r2SCAN+rVV10//rev-vdW-DF2 run on Si₂H₆(ads) → 2 SiH₃(ads) on Mo(321) with 5.4 preadsorbed Si atoms per nm², 1.11 nm² surface supercell (remark: the same calculation in rev-vdW-DF2 missed its lab check on clean surfaces' barriers; an adsorbate has partly split; it may split as it lands; the barrier may be far too high, as the top wasn't joined to the reactant; no saddle, as the path falls straight to the products; further bonds break past the saddle) finished: energy of the proposed path's top above the adsorbed reactant = 0.92 eV